Relaxed structures from a DFT study of MoH2(EtCp)2 adsorbed on Mo(110) precovered with 9.1 O per nm²

They can include metastable forms and reference structures, such as a clean host or a free molecule. Learned potentials proposed many of the starting structures, and made any amorphous part.

A slab (C14H20Mo101O16), relaxed in rev-vdW-DF2 with the first 50 atoms held:
151
Lattice="13.6343 0 0 -4.5448 12.8545 0 0 0 25" pbc="T T F"
Mo 0 0 6
Mo 2.727 0 6
Mo 5.454 0 6
Mo 8.181 0 6
Mo 10.907 0 6
Mo -0.909 2.571 6
Mo 1.818 2.571 6
Mo 4.545 2.571 6
Mo 7.272 2.571 6
Mo 9.998 2.571 6
Mo -1.818 5.142 6
Mo 0.909 5.142 6
Mo 3.636 5.142 6
Mo 6.363 5.142 6
Mo 9.089 5.142 6
Mo -2.727 7.713 6
Mo 0 7.713 6
Mo 2.727 7.713 6
Mo 5.454 7.713 6
Mo 8.181 7.713 6
Mo -3.636 10.284 6
Mo -0.909 10.284 6
Mo 1.818 10.284 6
Mo 4.545 10.284 6
Mo 7.272 10.284 6
Mo 0.909 1.286 8.226
Mo 3.636 1.286 8.226
Mo 6.363 1.286 8.226
Mo 9.089 1.286 8.226
Mo 11.816 1.286 8.226
Mo 0 3.856 8.226
Mo 2.727 3.856 8.226
Mo 5.454 3.856 8.226
Mo 8.181 3.856 8.226
Mo 10.907 3.856 8.226
Mo -0.909 6.427 8.226
Mo 1.818 6.427 8.226
Mo 4.545 6.427 8.226
Mo 7.272 6.427 8.226
Mo 9.999 6.427 8.226
Mo -1.818 8.998 8.226
Mo 0.909 8.998 8.226
Mo 3.636 8.998 8.226
Mo 6.363 8.998 8.226
Mo 9.089 8.998 8.226
Mo -2.727 11.569 8.226
Mo 0 11.569 8.226
Mo 2.727 11.569 8.226
Mo 5.454 11.569 8.226
Mo 8.181 11.569 8.226
Mo 2.72 0.003 10.43
Mo 8.164 0.018 10.408
Mo 10.915 0.003 10.426
Mo 5.431 7.714 10.424
Mo -0.952 10.313 10.446
Mo 4.527 10.302 10.408
Mo -4.536 12.849 10.422
Mo 5.452 0.001 10.452
Mo 1.816 2.577 10.47
Mo 4.547 2.567 10.465
Mo 7.273 2.57 10.466
Mo 9.983 2.572 10.47
Mo 12.717 2.575 10.461
Mo 6.348 5.138 10.457
Mo 0.886 5.156 10.469
Mo 3.615 5.151 10.475
Mo 9.057 5.16 10.488
Mo 11.787 5.158 10.465
Mo 2.687 7.735 10.471
Mo 8.139 7.724 10.47
Mo -0.055 7.754 10.479
Mo 10.855 7.755 10.508
Mo 1.791 10.312 10.464
Mo 7.251 10.307 10.474
Mo 9.962 10.312 10.48
Mo 9.159 1.322 12.647
Mo 0.99 1.372 12.632
Mo 3.693 1.392 12.632
Mo 11.903 1.351 12.624
Mo 4.422 6.421 12.638
Mo 3.53 8.935 12.639
Mo 6.132 9.023 12.624
Mo 2.726 11.531 12.641
Mo 5.355 11.632 12.569
Mo -2.707 11.682 12.642
Mo -0.049 11.687 12.622
Mo 6.447 1.304 12.721
Mo -0.049 3.933 12.719
Mo 2.676 3.922 12.73
Mo 5.427 3.905 12.718
Mo 8.123 3.92 12.717
Mo 10.865 3.947 12.709
Mo -1.046 6.49 12.705
Mo 1.666 6.461 12.718
Mo 7.108 6.502 12.721
Mo 9.847 6.485 12.729
Mo 0.68 9.07 12.693
Mo 8.852 9.052 12.75
Mo 8.119 11.632 12.727
Mo -2.078 9.06 12.809
O 10.576 2.219 13.838
O 2.205 9.916 13.806
O 1.389 12.471 13.835
O -0.339 2.211 13.866
O 2.374 2.218 13.883
O 5.079 2.227 13.877
O 7.868 2.211 13.895
O -1.353 4.85 13.911
O 1.363 4.843 13.927
O 4.104 4.847 13.895
O 9.541 4.837 13.91
O 6.804 4.873 13.908
O -2.346 7.386 13.925
O 3.138 7.362 13.867
O 8.499 7.38 13.929
O 0.366 7.462 13.889
H 6.752 12.174 13.994
H 6.685 8.697 14.437
C 10.058 9.633 14.711
C 8.914 10.634 14.665
C -4.049 11.974 14.682
Mo 6.526 10.447 14.783
H 13.623 0.022 15.034
C -2.349 10.388 14.988
C -2.648 11.783 14.959
H 9.91 8.691 15.249
H -0.666 9.008 15.209
H -2 12.569 15.345
H 3.729 11.645 15.373
H 4.028 8.959 15.638
H 8.283 10.438 15.612
H 0.287 11.387 15.588
H 10.3 0.926 15.753
C -1.204 9.787 15.776
C 4.57 11.137 15.84
C 4.711 9.723 16.004
C -0.214 10.787 16.361
H -1.689 9.213 16.59
C 5.63 11.793 16.559
C 10.336 0.418 16.728
C 5.882 9.494 16.8
H 0.573 10.248 16.907
H 6.263 8.526 17.112
C 6.42 10.768 17.148
H -0.705 11.477 17.063
H 11.329 0.632 17.158
H 8.242 0.85 17.172
C 9.233 1.004 17.623
H 9.38 2.087 17.74
H 7.314 10.94 17.748
H 9.235 0.541 18.621

A slab (C14H20Mo101O16), relaxed in rev-vdW-DF2 with the first 50 atoms held:
151
Lattice="13.6343 0 0 -4.5448 12.8545 0 0 0 25" pbc="T T F"
Mo 0 0 6
Mo 2.727 0 6
Mo 5.454 0 6
Mo 8.181 0 6
Mo 10.907 0 6
Mo -0.909 2.571 6
Mo 1.818 2.571 6
Mo 4.545 2.571 6
Mo 7.272 2.571 6
Mo 9.998 2.571 6
Mo -1.818 5.142 6
Mo 0.909 5.142 6
Mo 3.636 5.142 6
Mo 6.363 5.142 6
Mo 9.089 5.142 6
Mo -2.727 7.713 6
Mo 0 7.713 6
Mo 2.727 7.713 6
Mo 5.454 7.713 6
Mo 8.181 7.713 6
Mo -3.636 10.284 6
Mo -0.909 10.284 6
Mo 1.818 10.284 6
Mo 4.545 10.284 6
Mo 7.272 10.284 6
Mo 0.909 1.286 8.226
Mo 3.636 1.286 8.226
Mo 6.363 1.286 8.226
Mo 9.089 1.286 8.226
Mo 11.816 1.286 8.226
Mo 0 3.856 8.226
Mo 2.727 3.856 8.226
Mo 5.454 3.856 8.226
Mo 8.181 3.856 8.226
Mo 10.907 3.856 8.226
Mo -0.909 6.427 8.226
Mo 1.818 6.427 8.226
Mo 4.545 6.427 8.226
Mo 7.272 6.427 8.226
Mo 9.999 6.427 8.226
Mo -1.818 8.998 8.226
Mo 0.909 8.998 8.226
Mo 3.636 8.998 8.226
Mo 6.363 8.998 8.226
Mo 9.089 8.998 8.226
Mo -2.727 11.569 8.226
Mo 0 11.569 8.226
Mo 2.727 11.569 8.226
Mo 5.454 11.569 8.226
Mo 8.181 11.569 8.226
Mo 1.793 2.585 10.447
Mo 11.798 5.131 10.432
Mo 3.585 5.183 10.442
Mo -2.728 7.72 10.446
Mo 2.689 7.744 10.443
Mo -0.924 10.276 10.429
Mo 1.801 10.313 10.398
Mo 9.991 10.289 10.428
Mo 5.42 0.025 10.472
Mo 8.164 0.015 10.469
Mo 10.906 -0.001 10.475
Mo 13.631 0.001 10.47
Mo 4.496 2.608 10.479
Mo 7.229 2.604 10.474
Mo 9.972 2.566 10.465
Mo 12.71 2.571 10.468
Mo 0.86 5.161 10.452
Mo 6.321 5.181 10.473
Mo 9.067 5.157 10.47
Mo -0.009 7.719 10.452
Mo 5.427 7.74 10.475
Mo 8.172 7.74 10.476
Mo 4.539 10.29 10.464
Mo 7.274 10.293 10.471
Mo -1.83 12.852 10.467
Mo 0.836 1.253 12.638
Mo 9.878 6.383 12.642
Mo -1.829 8.984 12.614
Mo 0.918 9.185 12.591
Mo 3.548 9.191 12.623
Mo 0.054 11.678 12.649
Mo 2.715 11.718 12.632
Mo 11.734 1.271 12.726
Mo 3.521 1.438 12.733
Mo 6.281 1.444 12.705
Mo 9.011 1.366 12.724
Mo -0.1 3.809 12.663
Mo 10.788 3.836 12.69
Mo 2.559 3.949 12.675
Mo 8.037 3.922 12.716
Mo 5.271 4.019 12.738
Mo -1.045 6.361 12.671
Mo 4.327 6.521 12.708
Mo 7.11 6.479 12.706
Mo 9.085 8.948 12.668
Mo 6.29 9.059 12.722
Mo 8.203 11.522 12.737
Mo -2.655 11.553 12.661
Mo 5.432 11.645 12.722
Mo 1.665 6.507 12.782
O -1.3 12.579 13.844
O -0.398 2.177 13.88
O 10.439 2.215 13.923
O 7.685 2.29 13.916
O 4.949 2.363 13.883
O -1.417 4.751 13.867
O 9.495 4.795 13.878
O 6.726 4.851 13.918
O 8.642 7.339 13.861
O 5.778 7.407 13.881
O 7.798 9.874 13.888
O 4.922 9.974 13.884
O -3.969 12.457 13.853
O 6.868 12.48 13.918
O 1.41 12.603 13.865
O 4.089 12.563 13.89
H -1.556 7.542 14.086
H 1.767 8.887 14.257
C 1.423 4.809 14.586
C 3.76 5.044 14.659
C 3.145 6.431 14.686
Mo 0.09 8.159 14.749
C 2.667 4.056 14.859
C 1.659 6.261 14.878
H 0.493 4.378 14.975
H 4.704 4.872 15.19
H 3.634 7.237 15.245
H -2.368 9.929 15.331
H 3.031 10.244 15.618
H 0.071 11.077 15.616
H 1.225 6.619 15.842
C -1.497 9.482 15.809
H 4.002 1.457 15.857
H 1.721 2.433 15.875
C -0.217 10.093 15.977
C 2.573 3.112 16.052
C 3.793 2.313 16.509
C -1.487 8.23 16.515
H 2.225 11.535 16.531
H 4.704 2.928 16.551
H -2.31 7.521 16.572
C 2.766 10.582 16.629
C 0.596 9.226 16.793
H 2.259 3.76 16.897
C -0.214 8.092 17.117
H 3.707 10.786 17.157
C 1.948 9.531 17.375
H 3.6 1.928 17.521
H 2.524 8.595 17.472
H 0.108 7.245 17.724
H 1.774 9.877 18.412

A slab (C14H20Mo101O16), relaxed in rev-vdW-DF2 with the first 50 atoms held:
151
Lattice="13.6343 0 0 -4.5448 12.8545 0 0 0 25" pbc="T T F"
Mo 0 0 6
Mo 2.727 0 6
Mo 5.454 0 6
Mo 8.181 0 6
Mo 10.907 0 6
Mo -0.909 2.571 6
Mo 1.818 2.571 6
Mo 4.545 2.571 6
Mo 7.272 2.571 6
Mo 9.998 2.571 6
Mo -1.818 5.142 6
Mo 0.909 5.142 6
Mo 3.636 5.142 6
Mo 6.363 5.142 6
Mo 9.089 5.142 6
Mo -2.727 7.713 6
Mo 0 7.713 6
Mo 2.727 7.713 6
Mo 5.454 7.713 6
Mo 8.181 7.713 6
Mo -3.636 10.284 6
Mo -0.909 10.284 6
Mo 1.818 10.284 6
Mo 4.545 10.284 6
Mo 7.272 10.284 6
Mo 0.909 1.286 8.226
Mo 3.636 1.286 8.226
Mo 6.363 1.286 8.226
Mo 9.089 1.286 8.226
Mo 11.816 1.286 8.226
Mo 0 3.856 8.226
Mo 2.727 3.856 8.226
Mo 5.454 3.856 8.226
Mo 8.181 3.856 8.226
Mo 10.907 3.856 8.226
Mo -0.909 6.427 8.226
Mo 1.818 6.427 8.226
Mo 4.545 6.427 8.226
Mo 7.272 6.427 8.226
Mo 9.999 6.427 8.226
Mo -1.818 8.998 8.226
Mo 0.909 8.998 8.226
Mo 3.636 8.998 8.226
Mo 6.363 8.998 8.226
Mo 9.089 8.998 8.226
Mo -2.727 11.569 8.226
Mo 0 11.569 8.226
Mo 2.727 11.569 8.226
Mo 5.454 11.569 8.226
Mo 8.181 11.569 8.226
Mo 1.795 2.583 10.441
Mo 11.799 5.131 10.433
Mo 0.858 5.165 10.443
Mo 3.587 5.183 10.444
Mo -2.727 7.72 10.447
Mo -0.009 7.721 10.449
Mo 2.69 7.745 10.442
Mo -0.924 10.276 10.429
Mo 1.801 10.314 10.398
Mo 9.991 10.288 10.428
Mo 5.42 0.025 10.473
Mo 8.164 0.016 10.469
Mo 10.907 -0.001 10.475
Mo 13.632 0 10.469
Mo 4.498 2.606 10.482
Mo 7.228 2.604 10.477
Mo 9.973 2.567 10.466
Mo 12.712 2.571 10.468
Mo 6.318 5.18 10.482
Mo 9.066 5.157 10.472
Mo 5.43 7.742 10.471
Mo 8.172 7.738 10.477
Mo 4.54 10.291 10.465
Mo 7.275 10.294 10.471
Mo -1.83 12.851 10.467
Mo 0.84 1.251 12.638
Mo 2.548 3.953 12.643
Mo 9.883 6.382 12.644
Mo -1.829 8.982 12.612
Mo 0.919 9.183 12.592
Mo 3.548 9.196 12.624
Mo 0.055 11.677 12.649
Mo 2.716 11.718 12.632
Mo 11.736 1.269 12.726
Mo 3.522 1.44 12.733
Mo 6.28 1.444 12.71
Mo 9.012 1.366 12.724
Mo -0.093 3.805 12.662
Mo 10.791 3.834 12.69
Mo 8.038 3.922 12.72
Mo -1.039 6.354 12.671
Mo 4.334 6.525 12.701
Mo 7.113 6.478 12.709
Mo 9.087 8.946 12.668
Mo 6.291 9.057 12.721
Mo 8.204 11.519 12.737
Mo -2.654 11.551 12.66
Mo 5.434 11.645 12.721
Mo 5.27 4.019 12.767
Mo 1.668 6.511 12.767
O -1.3 12.576 13.843
O -0.395 2.175 13.879
O 10.441 2.213 13.923
O 7.688 2.288 13.917
O 4.952 2.352 13.905
O -1.401 4.744 13.87
O 9.5 4.793 13.879
O 6.736 4.853 13.928
O 8.647 7.339 13.863
O 5.785 7.408 13.884
O 7.799 9.872 13.888
O 4.924 9.974 13.884
O -3.968 12.456 13.852
O 6.87 12.478 13.918
O 1.41 12.6 13.865
O 4.09 12.562 13.89
H -1.563 7.529 14.083
H 1.753 8.882 14.265
C 1.474 4.799 14.643
C 3.806 5.117 14.673
C 3.148 6.474 14.685
C 2.741 4.096 14.842
Mo 0.083 8.148 14.751
C 1.668 6.261 14.869
H 0.554 4.339 15.023
H 4.746 4.979 15.221
H 3.612 7.306 15.225
H -2.377 9.922 15.318
H 3.056 10.176 15.635
H 0.062 11.067 15.612
H 2.036 2.256 15.691
H 3.79 2.49 15.815
H 1.212 6.652 15.815
C -1.508 9.473 15.799
C 2.823 3.005 15.889
C -0.227 10.082 15.972
C -1.504 8.222 16.506
H 2.237 11.497 16.491
H -2.328 7.515 16.56
C 2.769 10.544 16.629
C 0.58 9.216 16.793
C -0.233 8.083 17.115
H 3.699 10.759 17.174
C 2.644 3.58 17.302
H 1.659 4.059 17.418
C 1.928 9.52 17.387
H 3.419 4.329 17.526
H 2.491 8.579 17.513
H 0.085 7.236 17.723
H 2.719 2.782 18.054
H 1.743 9.892 18.412

A slab (C14H20Mo101O16), relaxed in rev-vdW-DF2 with the first 50 atoms held:
151
Lattice="13.6343 0 0 -4.5448 12.8545 0 0 0 25" pbc="T T F"
Mo 0 0 6
Mo 2.727 0 6
Mo 5.454 0 6
Mo 8.181 0 6
Mo 10.907 0 6
Mo -0.909 2.571 6
Mo 1.818 2.571 6
Mo 4.545 2.571 6
Mo 7.272 2.571 6
Mo 9.998 2.571 6
Mo -1.818 5.142 6
Mo 0.909 5.142 6
Mo 3.636 5.142 6
Mo 6.363 5.142 6
Mo 9.089 5.142 6
Mo -2.727 7.713 6
Mo 0 7.713 6
Mo 2.727 7.713 6
Mo 5.454 7.713 6
Mo 8.181 7.713 6
Mo -3.636 10.284 6
Mo -0.909 10.284 6
Mo 1.818 10.284 6
Mo 4.545 10.284 6
Mo 7.272 10.284 6
Mo 0.909 1.286 8.226
Mo 3.636 1.286 8.226
Mo 6.363 1.286 8.226
Mo 9.089 1.286 8.226
Mo 11.816 1.286 8.226
Mo 0 3.856 8.226
Mo 2.727 3.856 8.226
Mo 5.454 3.856 8.226
Mo 8.181 3.856 8.226
Mo 10.907 3.856 8.226
Mo -0.909 6.427 8.226
Mo 1.818 6.427 8.226
Mo 4.545 6.427 8.226
Mo 7.272 6.427 8.226
Mo 9.999 6.427 8.226
Mo -1.818 8.998 8.226
Mo 0.909 8.998 8.226
Mo 3.636 8.998 8.226
Mo 6.363 8.998 8.226
Mo 9.089 8.998 8.226
Mo -2.727 11.569 8.226
Mo 0 11.569 8.226
Mo 2.727 11.569 8.226
Mo 5.454 11.569 8.226
Mo 8.181 11.569 8.226
Mo 1.795 2.583 10.441
Mo 11.799 5.132 10.433
Mo 0.857 5.165 10.443
Mo 3.587 5.183 10.444
Mo -2.727 7.72 10.447
Mo -0.009 7.721 10.449
Mo 2.69 7.745 10.442
Mo -0.924 10.276 10.429
Mo 1.801 10.314 10.398
Mo 9.991 10.288 10.428
Mo 5.42 0.025 10.472
Mo 8.164 0.016 10.469
Mo 10.907 -0.001 10.475
Mo 13.632 0 10.469
Mo 4.498 2.606 10.482
Mo 7.228 2.604 10.477
Mo 9.973 2.567 10.466
Mo 12.711 2.571 10.468
Mo 6.318 5.18 10.482
Mo 9.066 5.157 10.472
Mo 5.43 7.742 10.471
Mo 8.172 7.739 10.477
Mo 4.54 10.291 10.465
Mo 7.275 10.294 10.471
Mo -1.83 12.851 10.467
Mo 0.84 1.251 12.638
Mo 2.548 3.953 12.642
Mo 9.882 6.382 12.644
Mo -1.828 8.982 12.612
Mo 0.919 9.183 12.592
Mo 3.548 9.196 12.625
Mo 0.055 11.677 12.649
Mo 2.716 11.718 12.632
Mo 11.736 1.269 12.726
Mo 3.522 1.44 12.733
Mo 6.28 1.444 12.71
Mo 9.012 1.366 12.724
Mo -0.093 3.805 12.662
Mo 10.791 3.834 12.69
Mo 8.038 3.922 12.72
Mo -1.039 6.355 12.672
Mo 4.334 6.524 12.702
Mo 7.113 6.478 12.709
Mo 9.087 8.946 12.668
Mo 6.29 9.057 12.721
Mo 8.204 11.52 12.737
Mo -2.654 11.551 12.661
Mo 5.433 11.645 12.722
Mo 5.27 4.019 12.767
Mo 1.668 6.51 12.767
O -1.3 12.576 13.843
O -0.395 2.175 13.879
O 10.441 2.213 13.923
O 7.687 2.288 13.917
O 4.951 2.352 13.905
O -1.402 4.744 13.87
O 9.5 4.793 13.879
O 6.736 4.853 13.928
O 8.647 7.339 13.863
O 5.785 7.408 13.884
O 7.799 9.872 13.888
O 4.924 9.974 13.885
O -3.968 12.456 13.852
O 6.869 12.478 13.918
O 1.41 12.6 13.865
O 4.09 12.562 13.89
H -1.562 7.531 14.084
H 1.755 8.882 14.263
C 1.473 4.799 14.642
C 3.805 5.116 14.673
C 3.148 6.473 14.685
C 2.74 4.095 14.841
Mo 0.084 8.149 14.752
C 1.668 6.261 14.869
H 0.553 4.339 15.021
H 4.745 4.977 15.221
H 3.612 7.305 15.226
H -2.373 9.924 15.325
H 3.034 10.223 15.627
H 0.067 11.067 15.613
H 2.036 2.251 15.684
H 3.789 2.491 15.818
H 1.211 6.649 15.815
C -1.503 9.475 15.804
C 2.819 3.003 15.886
C -0.222 10.083 15.974
C -1.498 8.224 16.51
H 2.224 11.518 16.531
H -2.323 7.517 16.566
C 2.763 10.565 16.636
C 0.587 9.216 16.792
C -0.226 8.083 17.116
H 3.7 10.769 17.17
C 2.63 3.575 17.3
H 1.641 4.048 17.411
C 1.939 9.518 17.38
H 3.4 4.328 17.529
H 2.51 8.579 17.48
H 0.093 7.236 17.723
H 2.705 2.776 18.051
H 1.762 9.865 18.415
